Calculated properties

[RPBE] diffusion of the Ti self-interstitial along the (101) twin boundary in C54 TiSi2, with a the shortest axis and c the longest (remark: not checked against measurements): defect segregation energy, E_seg, from the TiSi2 bulk to the boundary (negative for attraction) = -0.01 eV
[LAK on r2SCAN geometries] non-crystalline In–Ga–Zn oxide with [In]:[Ga]:[Zn] = 2:1:2, In atom (bonded to 5 O; 2.50 Å from the defect) at interstitial H (charge +1; as a hydroxyl; nearest metals In at 2.5 Å, Ga at 2.7 Å, In at 2.7 Å, In at 2.9 Å and Ga at 2.9 Å) (remark: such values missed their lab check, which had only other elements; a learned potential made the glass): ¹¹⁵In NMR quadrupolar coupling parameter C_Q = -301 MHz
[PBEsol on rescaled r2SCAN geometries] TiN (Fm-3m), O hopping between interstitial positions (remark: not checked against measurements): 3D migration energy barrier E_m without zero-point correction = 1.15 eV, E_m for 3D diffusion (incl. r2SCAN ZPE) = 1.10 eV
[ωB97X-D3(BJ)] gaseous WOCl3, name: trichlorooxotungsten: lowest Hirshfeld spin population on a single Cl atom = 0.04, most positive spin population of an individual chlorine atom from Hirshfeld analysis = 0.11
[LAK on r2SCAN geometries] non-crystalline In–Ga–Zn oxide with [In]:[Ga]:[Zn] = 1:1:2, O atom (bonded to 3 Ga and 1 Zn; to 2 Ga and 1 Zn without the defect; 3.24 Å from the defect) at an O vacancy (charge 0; the missing O was bonded to 2 Ga and 1 Zn; nearest metals Ga at 1.6 Å, Ga at 1.6 Å, Zn at 2.4 Å, Zn at 3.2 Å and Zn at 3.6 Å) (remark: such values missed their lab check; a learned potential made the glass): ¹⁷O quadrupole coupling constant (C_Q) = -2.39 MHz
[r2SCAN ΔSCF on r2SCAN+rVV10 geometries] Si(100)-p(2×2) (clean, buckled dimers), Cl atom (in Cl3Hf; bonded to Hf; one of 3 alike) of the adsorbed product of the step HfCl4 → HfCl3* + Cl*, coverage 0.85 per nm² (remark: its lab check passed, but had no case like this; the product may have lower forms): Cl 2p3/2 BE (vs. E_vac of the adsorbate-free surface, one-point calibration to experiment) = 203.56 eV
[transition-state theory on rev-vdW-DF2//r2SCAN+rVV10] amorphous Al2O3 surface bearing 7.2 OH groups per nm², dicarbonyl(methylcyclopentadienyl)(nitrosyl)molybdenum adsorbed on a full inhibitor layer of (dimethylamino)trimethylsilane (bound by SiMe3(NMe2) + H* → SiC3H9* + C2H7N; 2.7 per nm²), 1.11 nm² cell (remark: not checked against measurements; one patch of a glass that a learned potential made; the slab has a lower form; with estimated vibrations): Arrhenius parameter E_a of molecular desorption at 250 °C = 0.54 eV, log10 of the rate coefficient for molecular desorption in s⁻¹ at 150 °C = 11.5, log10 of the rate coefficient for molecular desorption in s⁻¹ at 250 °C = 12.7
[r2SCAN+rVV10] single Co atom on freestanding 1H-WS2 monolayer with two adjacent S vacancies in the top S layer, at the transition state for passing through: z (mid-plane of the sheet = 0) = 0.40 Å, Co Bader charge = 0.09 e, Hirshfeld magnetic moment of Co = 1.17 μ_B, M_tot = 1 μ_B, minimum Co–S distance = 2.18 Å, minimum Co–W distance = 2.23 Å
[ωB97M-V//r2SCAN+rVV10] amorphous Si3N4 with 4.3 NH2 and 4.3 NH per nm², reaction N-H* + TaCl5 → N-TaCl4* + HCl, 1.16 nm² cell (remark: r2SCAN+rVV10 missed its lab check on barriers; its edge-sharing tetrahedra may be unusually reactive; one patch of a glass that a learned potential made; the slab has a lower form): TS energy relative to separated reactants = -1.01 eV
[r2SCAN + Kubo-Greenwood on PBEsol geometries] NiSi2 (Fm-3m), randomly distributed O interstitials, 12.1 per 100 lattice sites, atoms at rest, averaged over directions (remark: not checked against measurements; many defects may have changed form on relaxing; not fully relaxed): ρ_0 = 250 μΩ·cm, specific residual resistivity of the defects ρ_0/c = 21 μΩ cm per % of sites
[r2SCAN+rVV10] bare Mo(110), reaction MoO2Cl2 → MoO2Cl* + Cl* at a full inhibitor layer of aniline (bound by aniline → C6H6N* + ½ H2; 2.6 per nm²), less one molecule per cell,, 1.54 nm² cell: d_short(Mo-Cl) of the reacting pairs at the TS = 2.71 Å, longer reacting Mo–Cl bond distance at the saddle point = 3.00 Å, reacting molybdenum–molybdenum internuclear distance in the activated complex = 2.56 Å
[transition-state theory on ωB97M(2)//PBE0-D3(BJ)] gas-phase reaction SiMe3(NMe2) → SiHMe3 + MeN=CH2 (remark: not checked against measurements): decadic logarithm of k∞ in s⁻¹ at a temperature of 200 °C = -25.4, decadic logarithm of k∞ in s⁻¹ at a temperature of 300 °C = -18.7, decadic logarithm of k∞ in s⁻¹ at a temperature of 400 °C = -13.9
[hybrid DFT (HSE06)] polar orthorhombic (Pca21) ZrO2 with Si on 3.12% of the cation sites and uncompensated vacancies on 1.56% of the O sites, stress-free, one quasi-random Zr31SiO63 cell (remark: not checked against measurements): ε_r^S (static, mean) = 25.0, one third of the trace of the optical dielectric tensor = 4.83, ε_aa(0) at fixed strain, a being the long axis = 21.0, static dielectric tensor component ε_22 at constant strain = 27.4, static dielectric tensor component ε_33 at fixed strain, with 3 along the polar axis c = 26.7
[r2SCAN+rVV10] a shorted capacitor of wurtzite Al0.67Sc0.33N (0001) between Al(111) electrodes, 8 cation planes thick, ordered alloy with zigzag chains of the rarer cation, fcc Al strained to fit the film, abrupt single-domain model, with 1/3 N removed for each outermost cation at its top interface, polarized toward the top interface, planes counted from the interface that the polarization points away from (remark: not checked against measurements; an electrode reconstructed): out-of-plane polar shift between the cation and anion sublattices at cation layer 7 = 0.49 Å
[r2SCAN+rVV10] polar orthorhombic (Pca21) ZrO2 with Ce on 6.25% of the cation sites, (111) film at +3% biaxial strain, one quasi-random Zr30Ce2O64 cell, uniform polarization reversal with oxygen crossing the cation planes, through Pbcm: average volume per cation in the transition-state structure = 34.97 Å³, theoretical E_gap (at the transition state) = 2.22 eV
[hybrid DFT (HSE06)] O on As's site with added H near the interface of Al2O3 on As-terminated In0.5Ga0.5As(001), 4.4 Å into the In0.5Ga0.5As from interface 1, the upper As-terminated (001) face of In0.5Ga0.5As against Al2O3 (remark: one site in one model; this method missed its lab check): Fermi-contact term A_iso for Ga-69, atom of highest spin density, q = +1 = 1750.0 MHz
[DFT (r2SCAN)] amorphous phase of InGaZnO4 (3 K/ps quench), O atom (bonded to 2 Ga and 1 Zn; 3.35 Å from the defect) at interstitial H (charge -1; as a hydroxyl; nearest metals Ga at 2.4 Å, In at 2.5 Å, Zn at 2.6 Å, In at 2.6 Å and Ga at 3.5 Å) (remark: such values missed their lab check; a learned potential made the glass; metals trap two of the electrons, and in HSE06 such forms are almost never as stable as charge +1; includes a lasting rearrangement of the glass): ¹⁷O quadrupole coupling constant (C_Q) = 4.02 MHz, quadrupolar asymmetry parameter η_Q = 0.65
[rev-vdW-DF2] Rh(CH2CHCH2)(CO)2 adsorbed on the Rh (211) facet: shortest Rh_ads–Rh_surf distance = 2.64 Å, minimum adsorbate–surface C–Rh distance = 2.00 Å, minimum adsorbate–surface H–Rh distance = 2.01 Å, C–C bond length in the adsorbate = 1.44 Å, longest Rh–C bond in the adsorbed species = 2.14 Å, intra-adsorbate C–O bond length = 1.18 Å
[one-shot HSE06 on r2SCAN+rVV10 orbitals and geometries] free-standing (100) slab of tetragonal (P42/nmc) HfO2 with 10 cation layers, indexed on a 3.6 × 3.6 × 5.2 Å cell, bare (remark: this method missed its lab check; it may have no barrier to the lower form; only metastable; the k-mesh can miss a band edge): ionisation potential from the bulk valence band maximum averaged over the two faces = 7.91 eV
[DFT (PBEsol)] zinc blende ZnO doped with 25% Be on the cation sites, stress-free, one quasi-random Zn36Be12O48 cell (remark: not checked against measurements): energy relative to the wurtzite phase = 9.5 meV per formula unit
[PBEsol + a Boltzmann size-effect model] hexagonal HfRuP, (10-11) top surface, current in that plane and perpendicular to [-12-10], single crystal with fully diffuse surfaces (remark: not checked against measurements; its bulk resistivity comes from a calculation that missed its lab check; the lattice has imaginary phonons at 295 K in one or more functionals; the mean free path is too short for Boltzmann transport to be reliable): electrical resistivity at T = 295 K for a square cross-section interconnect line with 5 nm width = 368 μΩ·cm, electrical resistivity at T = 295 K for a square cross-section interconnect line with 10 nm width = 340 μΩ·cm, electrical resistivity at T = 295 K for a square cross-section interconnect line with 20 nm width = 327 μΩ·cm
[r2SCAN-D4//ωB97X-D3(BJ)] gaseous InCl2(NC4H8), name: dichloro(pyrrolidino)indium (remark: not checked against measurements; the ion is at best metastable): IP_ad = 7.50 eV
[r2SCAN-D4//ωB97X-D3(BJ)] gas-phase dissociative electron attachment e⁻ + HfH(NMe2) → HfH⁻ + NMe2 (remark: not checked against measurements; the spin-orbit correction may lower a closed shell slightly too much): thermochemical threshold E_th(0 K) = 3.50 eV
[ωB97X-D3(BJ)] gaseous GaCl(NEt2), name: chloro(diethylamido)gallium: Hirshfeld charge of the gallium atom = 0.36 e, Hirshfeld charge of the chlorine atom = -0.25 e, Hirshfeld charge of the diethylamido group = -0.12 e, Hirshfeld spin density on Ga = 0.72, Hirshfeld spin density on Cl = 0.13, Hirshfeld spin on the diethylamide ligand = 0.15
[harmonic transition-state theory on rev-vdW-DF2] cyclo[C(CH)CCHCHCH]* → cyclo[C(CH)CCCHCH]* + H* on Si-terminated PtSi(011) (b < a < c) (remark: this method missed its lab check on barriers): log₁₀ of the forward rate constant k_f (s⁻¹) at 200 °C = -7.6, log₁₀ of the forward rate constant k_f (s⁻¹) at 300 °C = -4.1, log₁₀ of the forward rate constant k_f (s⁻¹) at 400 °C = -1.6, log10 of the reverse rate constant in s⁻¹ at 300 °C, per site at unit coverages = -0.2
[r2SCAN+rVV10] OH-terminated α-cristobalite SiO2(101) with 4.9 OH nm⁻² as single silanols, reaction O-SiH(NMe2)2* + NH2 → O-SiH(NMe2)(NMeCH2)* + NH3 (hydrogen abstraction by a radical; following O-H* + SiH(NMe2)3 → O-SiH(NMe2)2* + HNMe2; the grafted Si is bonded to one O of the surface), 1.63 nm² cell: theoretical thin-slab band gap including surface states before the reaction = 4.43 eV, theoretical transition-state bandgap of the thin slab with surface states included = 1.82 eV, theoretical thin-slab band gap including surface states after the reaction and removal of any gaseous product = 2.34 eV
[HSE06 (partly with r2SCAN force constants) + T-matrix and Boltzmann transport] C (Fd-3m), W_C, charge +1, 1 unpaired electron, no free-carrier scattering (remark: the same calculation in r2SCAN missed its lab check on dopants that give free carriers; leaves out scattering by the defect's spin or reorientation; rough, as its electronic state depends on the k-points; the force constants are rough): n_defect for a 10% reduction in κ_L at 300 K = 6.7e+17 per cm³, n_defect for a 50% reduction in κ_L at 300 K = 1e+19 per cm³
[ωB97M-V/C-PCM//B3LYP-D4] breaking of the silicon-silicon bond in Si(SiH3)2(OH)-SiH3 (a molecular model of silicon) by liquid water, 2 further explicit waters, in pure water, direct path with no adduct (remark: this method missed its lab check; the change with temperature is unreliable): lg(k/s⁻¹) per bond from Eyring theory in pure H2O at 80 °C = -7.7, lg(k/s⁻¹) per bond from Eyring theory in pure H2O at 160 °C = -5.6
[LAK + defect scattering theory] Ru2Si (Pnma), Cl on Ru's site, the 4c Ru site whose nearest neighbor is Si at 2.45 Å (remark: not checked against measurements): orientationally averaged specific residual resistivity (dilute limit) = 48.5 μΩ cm per at.%
[HSE06-D3(BJ)//r2SCAN+rVV10] hydroxylated bixbyite In2O3(111), with 3.4 bridging OH per nm², reaction OH* + MeSO3H → O3SMe* + H2O (surface group's replacement), 1.78 nm² cell (remark: not checked against measurements; the product isn't quite the equation's): reaction energy ΔE, separated reactants → separated products = -1.66 eV, energy of reaction from isolated reactants to adsorbed products, before any product desorbs = -2.61 eV, ΔE_des of the gaseous product = 0.95 eV
[r2SCAN on r2SCAN+rVV10 geometries] uncovered (0001) face of cobalt, O atom (bonded to 3 Co of the surface; one of 3 alike) of reacted O3 (split into 3 × O (on Co)), coverage 1.19 per nm² (remark: other products may be lower): ground-state Bader charge of O = -0.96 e, q_Bader(O) with the core hole (hole charge included) = -0.70 e, spin magnetic moment localised on the oxygen site in the ground state (GS) = 0.21 μ_B, on-site spin magnetic moment μ_s of O (XPS final state, with core hole) = 0.10 μ_B, number of electrons gained by the adsorbate on core-hole formation from Bader analysis, which overestimates the charge transfer = 0.75, peak-to-peak variation of the initial-state oxygen 1s shift among like atoms = 0.22 eV
[PBEsol ΔSCF on r2SCAN+rVV10 geometries] uncovered (111) face of iridium, Ti atom (in I2Ti; bonded to 2 I, and to 4 Ir of the surface) of reacted TiI4 (split into I2Ti (on Ir) and 2 × I (on Ir)), coverage 0.98 per nm² (remark: its lab check passed, but had no case like this; its calibration, in a metal, may not carry over; other products may be lower; less sure for a transition metal in a compound): Ti 2p3/2 XPS peak position on a Fermi-referenced binding-energy scale calibrated with one measured line = 454.35 eV